First-principles data

Calculations on ordered Ta0.875Nb0.125 [I4/mmm] with r²SCAN yield an occupation n_5d per Ta atom of 4.0, an occupied Ta 5d band center relative to the Fermi level of -1.70 eV, an occupation n_4d per Nb atom of 4.3 and an occupied Nb 4d band center relative to the Fermi level of -1.69 eV.

Calculations on C6H3Ag2ClO4S [P21/c] with r²SCAN+rVV10 yield an occupation n_2p per O atom of 4.8, an occupied O 2p band centre relative to the VBM of -4.64 eV, an occupation n_3p per S atom of 1.3, an occupied S 3p band centre relative to the VBM of -7.78 eV, an occupation n_3p per Cl atom of 5.1 and an occupied Cl 3p band centre relative to the VBM of -3.68 eV.

Calculations on La2RhPt4Sn3 [P-4m2] with r²SCAN yield an occupation n_5d per Pt atom of 9.0, an occupied Pt 5d band center relative to the Fermi level of -3.70 eV, an occupation n_5s per Sn atom of 1.4, an occupied Sn 5s band center relative to the Fermi level of -8.19 eV, an occupation n_5p per Sn atom of 2.7 and an occupied Sn 5p band center relative to the Fermi level of -3.65 eV.

With r²SCAN, we obtain for ScZrN [P-6m2] an occupation n_3d per Sc atom of 1.6, an occupied Sc 3d band center relative to the Fermi level of -2.64 eV, an occupation n_4d per Zr atom of 2.9, an occupied Zr 4d band center relative to the Fermi level of -1.82 eV, an occupation n_2p per N atom of 4.1 and an occupied N 2p band center relative to the Fermi level of -4.54 eV.

Calculations on RbAg3S2 [C2/m] with r²SCAN yield an occupation n_4p per Rb atom of 6.0, an occupied Rb 4p band centre relative to the VBM of -11.22 eV, an occupation n_4d per Ag atom of 9.8, an occupied Ag 4d band centre relative to the VBM of -3.95 eV, an occupation n_3p per S atom of 5.0 and an occupied S 3p band centre relative to the VBM of -2.74 eV.

With r²SCAN, we obtain for CsTlGe2F6 [C2/c] an occupation n_4s per Ge atom of 1.5, an occupied Ge 4s band centre relative to the VBM of -4.27 eV, an occupation n_4p per Ge atom of 1.1, an occupied Ge 4p band centre relative to the VBM of -3.42 eV, an occupation n_2p per F atom of 5.6 and an occupied F 2p band centre relative to the VBM of -4.11 eV.

Calculations on AgAu6Zn3 [P21/m] with r²SCAN yield an occupation n_4d per Ag atom of 9.9, an occupied Ag 4d band center relative to the Fermi level of -4.56 eV, an occupation n_5d per Au atom of 9.8, an occupied Au 5d band center relative to the Fermi level of -4.79 eV, an occupation n_3d per Zn atom of 10 and an occupied Zn 3d band center relative to the Fermi level of -7.87 eV.

Calculations on K3CrS4 [Fmm2] with r²SCAN+rVV10 yield an occupation n_3p per K atom of 6.0, an occupied K 3p band center relative to the Fermi level of -13.80 eV, an occupation n_3d per Cr atom of 4.9, an occupied Cr 3d band center relative to the Fermi level of -3.12 eV, an occupation n_3p per S atom of 4.8 and an occupied S 3p band center relative to the Fermi level of -2.45 eV.

With r²SCAN, we obtain for Ba12MgZn5 [Immm] an occupation n_5p per Ba atom of 6.0, an occupied Ba 5p band center relative to the Fermi level of -14.52 eV, an occupation n_3d per Zn atom of 10 and an occupied Zn 3d band center relative to the Fermi level of -7.24 eV.

With r²SCAN+U, we obtain for elpasolite Cs2NaCeF6 an occupation n_2p per F atom of 5.6 and an occupied F 2p band centre relative to the VBM of -5.27 eV.

With r²SCAN, we obtain for Pd8AlSb2 [Immm] an occupation n_5p per Sb atom of 3.2 and an occupied Sb 5p band center relative to the Fermi level of -4.65 eV.

With r²SCAN, we obtain for Rb2Li2PdO4 [C2/m] an occupation n_4p per Rb atom of 5.9, an occupied Rb 4p band centre relative to the VBM of -10.50 eV, an occupation n_4d per Pd atom of 8.0, an occupied Pd 4d band centre relative to the VBM of -3.48 eV, an occupation n_2p per O atom of 5.1 and an occupied O 2p band centre relative to the VBM of -1.99 eV.

With r²SCAN, we obtain for LaPd2Au10 [Fmmm] an occupation n_5d per La atom of 1.9, an occupied La 5d band center relative to the Fermi level of -3.57 eV, an occupation n_4f per La atom of 0.2, an occupied La 4f band center relative to the Fermi level of -2.58 eV, an occupation n_4d per Pd atom of 9.4 and an occupied Pd 4d band center relative to the Fermi level of -2.53 eV.

With r²SCAN, we obtain for Ca2SnSbO6 [P21/m] an occupation n_5s per Sn atom of 0.7, an occupied Sn 5s band center relative to the Fermi level of -8.98 eV, an occupation n_5p per Sn atom of 0.9, an occupied Sn 5p band center relative to the Fermi level of -6.65 eV, an occupation n_5s per Sb atom of 1.2 and an occupied Sb 5s band center relative to the Fermi level of -8.39 eV.

Calculations on Ba8Pd2In [C2/m] with r²SCAN yield an occupation n_5p per Ba atom of 6.0, an occupied Ba 5p band center relative to the Fermi level of -14.48 eV, an occupation n_4d per Pd atom of 9.7, an occupied Pd 4d band center relative to the Fermi level of -2.78 eV, an occupation n_5s per In atom of 1.7 and an occupied In 5s band center relative to the Fermi level of -4.83 eV.

Calculations on Bi2MgMnO6 [R3] with r²SCAN+U yield an occupation n_6s per Bi atom of 1.8, an occupied Bi 6s band centre relative to the VBM of -8.36 eV, an occupation n_6p per Bi atom of 1.3, an occupied Bi 6p band centre relative to the VBM of -3.62 eV, an occupation n_3d per Mn atom of 4.8 and an occupied Mn 3d band centre relative to the VBM of -4.06 eV.